* bare TiN(100), surface Ti atom (bonded to 5 N, and to O of the adsorbate; 0.1 Å below the adsorbate-free surface's top heavy atom) beside intact adsorbed SiMe3(OEt), coverage 0.86 per nm²: RPBE ΔSCF on r²SCAN+rVV10 geometries (remark: its lab check passed, but had no case like this) core-level Ti 2p3/2 binding-energy shift (relative to the substrate's own line) 0.15 eV
* bare anatase TiO2(101), surface Ti atom (bonded to 5 O, and to Cl of the adsorbate; 0.4 Å below the adsorbate-free surface's top heavy atom) beside reacted SiMe3Cl (split into C3H9Si (on O) and Cl (on Ti)), coverage 0.86 per nm²: HSE06 ΔSCF on r²SCAN+rVV10 geometries (remark: its lab check passed, but had no case like this; other products may be lower; less sure for a transition metal in a compound) core-level Ti 2p3/2 binding-energy shift (relative to the substrate's own line) -0.16 eV
* pristine C54 TiSi$_{2}$(001), surface Ti atom (bonded to 7 Si, and to N of the adsorbate; level with the adsorbate-free surface's top heavy atom) beside intact adsorbed aniline, adsorbed at an areal density of 0.64/nm²: PBEsol ΔSCF on r²SCAN+rVV10 geometries (remark: its lab check passed, but had no case like this; the thin slab distorts; the surface is metastable, as it has a lower form; a bond of the surface opens) core-level Ti 2p3/2 binding-energy shift (relative to the substrate's own line) 0.52 eV
* clean α-Al$_{2}$O$_{3}$(0001) surface, Ti atom (bonded to 4 O, and to 3 O of the surface) of intact adsorbed Ti(OiPr)4, adsorbed at an areal density of 0.73/nm²: HSE06 ΔSCF on r²SCAN+rVV10 geometries (remark: not checked against measurements; less sure, as electrons probably drifted into a level that the hole pulls down; less sure for a transition metal in a compound) core-level Ti 2p3/2 binding-energy shift (relative to Ti bonded to 4 O in gaseous Ti(OiPr)4) 1.31 eV
* β-Si3N4(0001) with 6.0 NH2 and 6.0 NH per nm², Ti atom (bonded to 4 Br, and to N of the surface) of intact adsorbed TiBr4, coverage 0.67 per nm²: HSE06 ΔSCF on r²SCAN+rVV10 geometries (remark: not checked against measurements; less sure, as electrons probably drifted into a level that the hole pulls down; less sure for a transition metal in a compound) core-level Ti 2p3/2 binding-energy shift (relative to Ti bonded to 4 Br in gaseous TiBr4) -2.69 eV
* clean (110) surface of RuAl, Ti atom (in Cl3Ti; bonded to 3 Cl, and to Ru and 2 Al of the surface) of reacted TiCl4 (split into Cl3Ti (on Al and Ru) and Cl (on Al and Ru)), adsorbed at an areal density of 1.00/nm²: r²SCAN ΔSCF on r²SCAN+rVV10 geometries (remark: not checked against measurements; other products may be lower; less sure for a transition metal in a compound) core-level Ti 2p3/2 binding-energy shift (relative to Ti bonded to 4 Cl in gaseous TiCl4, after adding the adsorbate-free surface's work function) -5.52 eV, initial-state part of the Ti 2p3/2 shift (relative to Ti bonded to 4 Cl in gaseous TiCl4, after adding the adsorbate-free surface's work function) -2.05 eV, final-state (screening) part of the Ti 2p3/2 shift (relative to Ti bonded to 4 Cl in gaseous TiCl4, after adding the adsorbate-free surface's work function) -3.47 eV